Simulation summary

Calculations on MoMgLi₇O₆F₃ (space group No. 149) with HSE yield a calculated Eg^dir of 4.32 eV.
With r2SCAN+rVV10, we obtain for Gd₂PBr₂ (space group No. 164) a mean atomic volume of 27.7 Å³/atom.
With r2SCAN+rVV10, we obtain for Na₂(HSO₄)₂·H₂O (space group No. 1) a magnetic moment of 0.00 μB per atom.
With r²SCAN, we obtain for UEuCa₂N₄ (space group No. 139) a compression modulus of 124 GPa.
With r2SCAN+U+rVV10, we obtain for Mn2O3 (space group Cc) a calculated Eg^dir of 0.07 eV. Experiment gives Mn2O3 (ζ, perovskite, P-1) a band gap of 0.45 eV (direct).
Calculations on YLaSe₂ (space group No. 166) with r²SCAN yield a compression modulus of 78 GPa.
Calculations on ZnMn2O4 (space group I41/a) with GGA-PBE yield a calculated density of 5.20 g/cm3 and a crystal binding energy relative to isolated atoms of 4.65 eV/atom. As measured, ZnMn2O4 (hetaerolite, I41/amd) has a density of 5.2 g/cm³.
Calculations on NbCuLiBr₇ (space group No. 12) with r2SCAN+rVV10 yield a calculated density of 4.45 g/cm3, an energy above the convex hull of competing phases of 10 meV per atom and a crystal binding energy relative to isolated atoms of 3.30 eV/atom.